Computed values

CdGePCl (P3m1), fixed CdSnPCl cell by DFT (LDA) -> density of electronic states g(E) within roughly 0.2 eV on either side of the Fermi level 0.279 states/eV per atom
Fe2Co3PdNi2 (Pmm2) by TPSS -> density of electronic states g(E) within roughly 0.2 eV on either side of the Fermi level 0.723 states/eV per atom, DOS spin polarization near EF -57.78 %, largest on-site spin moment 2.866 μ_B
MnFe (P4/mmm), +2.4% uniaxial strain along [001] by DFT (PBEsol) (remark: doubtful) -> density of electronic states g(E) within roughly 0.2 eV on either side of the Fermi level 1.487 states/eV per atom, Fermi velocity averaged over the Fermi surface 3.268 10⁵ m/s, E_strain 5.202 meV/atom, longitudinal stress in uniaxial tension (+) or compression (−) 6.898 GPa
AuGaS2 (P-6m2), fixed TlGaS2 cell by PBE+D3(BJ) -> density of electronic states g(E) within roughly 0.2 eV on either side of the Fermi level 0.272 states/eV per atom